First-principles data

| Formula | Symmetry | System | Functional | Theoretical band-gap energy [eV] | experiment |
|---|---|---|---|---|---|
| SrTa2O6 | P4/mmm | +2% biaxial strain in the (001) plane | rVV10 | 2.19 | unstrained SrTa2O6 (orthorhombic, Pnma): band gap 4.4 eV |